Within r²SCAN+D3(BJ), CSe2 (Cmce) (at 1 GPa) is found to have an enthalpy relative to the R-3c phase of -13.59 meV atom⁻¹.